First-principles data

We ran r2SCAN ΔSCF on an As substitutional on O in sapphire (aluminum oxide) (charge -1, atom: Al with 5 O at 1.79 to 2.21 Å and 1 As at 2.13 Å, 2.1 Å from the defect) (remark: such values missed their lab check, which had only other elements) and found that its core-level Al 2p binding-energy shift (relative to the perfect crystal) is -1.52 eV, its initial-state part of the Al 2p shift (relative to the perfect crystal) is -1.12 eV and its final-state (screening) part of the Al 2p shift (relative to the perfect crystal) is -0.40 eV.